Simulation summary

ordered Sn0.5Si0.5O2 in Imm2 by MACE-MPA-0+D3(BJ) (machine-learned potential) => formation energy per atom -2.18 eV atom⁻¹
ordered Mg0.375Zn0.625S0.125Se0.875 in Pm, biaxially strained by -3% in the (010) plane by PET-OMat-S (machine-learned potential) => total energy per atom referenced to zero strain 13.32 meV atom⁻¹, average in-plane normal stress (+ tensile, − compressive) -2.926 GPa
TiTa7Al2C6 in P3m1, biaxially strained by -1.5% in the (0001) plane by r2SCAN => D(E) averaged from about 0.4 eV below to about 0.4 eV above EF 0.244 states/eV per atom, total energy per atom referenced to zero strain 9.483 meV atom⁻¹, average in-plane normal stress (+ tensile, − compressive) -8.041 GPa
K2PdF4 in I4/mmm, biaxially strained by -2% in the (001) plane by PBEsol => D(E) averaged from about 0.2 eV below to about 0.2 eV above EF 0.255 states/eV per atom
WTeO6 in P4mm by r2SCAN (remark: doubtful) => directionally averaged hole effective mass (harmonic mean) 1.398 mₑ
ReMoO6 in P4/nmm, -4.5% biaxial strain in the (001) plane by PBE => D(E) averaged from about 0.4 eV below to about 0.4 eV above EF 0.165 states/eV per atom, total energy per atom referenced to zero strain 52.56 meV atom⁻¹, average in-plane normal stress (+ tensile, − compressive) -6.130 GPa
BiGaS3 in R3c, under 0.5 GPa pressure by PBEsol => directionally averaged hole effective mass (harmonic mean) 0.491 mₑ, elastic stiffness constant C11 101.3 GPa, elastic stiffness constant C12 77.34 GPa, elastic stiffness constant C13 34.18 GPa, elastic stiffness constant C33 70.05 GPa
ordered Ga1.5Al0.5BN3 in Cm by LDA => mean atomic volume 12.5 Å³/atom
KFeSSe in Cc, biaxially strained by +2.4% in the (001) plane by PBE (remark: not the ground state) => a 7.345 Å, lattice constant b 11.83 Å, length of lattice vector c 5.455 Å, crystal density 3.136 g cm⁻³, mean nearest-neighbour distance 2.504 Å, d_min(Se–first shell) 2.331 Å
Be3Ti in R-3m, uniaxial [11-20] strain of +0.8% by CHGNet 0.3.0 (machine-learned potential) => mean atomic volume 10.3 Å³/atom
Sr2RuSnO6 in I4/m, biaxially strained by +1% in the (100) plane by BLYP (remark: not the ground state) => net spin moment 0.20 μB/atom
In3N2Sb in I-4m2 by PBEsol => D(E) averaged from about 0.2 eV below to about 0.2 eV above EF 0.307 states/eV per atom
ordered Mg0.5Cd0.5S0.5Se0.5 in P3m1, uniaxial [11-20] strain of +3.6% by PBEsol => electron effective mass m* 0.16 mₑ
Ni3Au in R-3m by EAM (force field) => Voigt–Reuss–Hill shear modulus 40.61 GPa, E_Hill 110.5 GPa, elastic stiffness constant C11 194.6 GPa, elastic stiffness constant C12 103.4 GPa, elastic stiffness constant C13 92.11 GPa, elastic stiffness constant C33 221.0 GPa
WMo2N3 in Cm by PET-MAD-S 1.6 (machine-learned potential) => Debye temperature from elastic constants 589.5 K
CoNi3Si4 in Pm, +3% uniaxial strain along [010], other dimensions held by r²SCAN+rVV10 => computed VBM–CBM gap 0.00 eV